Calculations on Ga$_{3}$Al$_{2}$N$_{2}$P$_{3}$ (space group Cm, No. 8) with mTASK yield a computed widest gap near the Fermi level of 1.083 eV and a computed gap between filled and empty levels of 1.083 eV.
With HSEsol, we obtain for the (110) surface plane of ordered Cs$_{0.2}$K$_{0.8}$H (space group C2/m, No. 12) (11.5 Å thin film) (remark: doubtful: it includes the strain energy of another functional's geometry) a surface energy of 0.30 J/m².
With PBEsol, we obtain for V$_{8}$Pt (space group I4/mmm, No. 139) an energy of formation of -0.21 eV per atom.
With PBEsol0, we obtain for As substituting for S (site 3 of 3) in La3CuSiS7 (space group P63) (1 in 28) a computed gap between filled and empty levels of 1.737 eV, a net spin moment of the cell of 1 μB and a largest spin moment on one atom of 0.331 μB.